Q: What does r2SCAN give for Sc6Ni2RuIr3 [C2/m, no. 12]?
A: The mean bond length at the Ru site for 8-fold coordination is 2.762 Å and the mean bond length at the Ni site for 8-fold coordination is 2.765 Å.

Task: estimate the PBEsol result for SrCaIr2Fe2Si4 [C222, no. 21] (at the lattice parameters of SrCaIr2Fe2Ge4).
Answer: min. optical phonon freq. at Γ (imag. as negative) 103.0 cm-1

Task: estimate the HSE12 result for Ta2Co3Cu [R-3m, no. 166] (under +6.75% shear between [0001] and [1-100]).
Answer: calculated E_gap 0.0 eV

Q: What does r2SCAN give for ordered Mg0.75Zn0.25O [Pmmm, no. 47] (pressurized to 12 GPa)?
A: The lattice parameter along the a axis is 2.925 Å, the lattice constant b is 4.131 Å, the lattice constant c is 5.844 Å, the ρ_calc is 4.757 g/cm^3, the nearest-neighbor distance averaged over all atoms is 2.056 Å and the shortest bond length from Mg to its first coordination sphere is 2.039 Å.